First-principles data

| Crystal | Case | Method | Remark | d_min(In–O), q = -3 [Å] | Indium displacement from the lattice site in the -3 charge state [Å] |
|---|---|---|---|---|---|
| zircon-type ZrSiO4 | Si-site In | HSE06 | this charge state isn't settled | 2.06 | 0.71 |